First-principles data

reaction Al(CH3CH(CH2)CH3)(dmap)* → Al(CH3CH(CH2)CH3)* + dmap* on Al-terminated NiAl(100), dmap: 1-dimethylamino-2-propoxide | rev-vdW-DF2 (remark: DFT didn't follow the whole path) | breaking Al-O bond distance at the TS: 2.60 Å | ν‡ (magnitude of the imaginary frequency, fixed slab): 119 cm^-1 | E_ZPE(TS) − E_ZPE(IS): -0.03 eV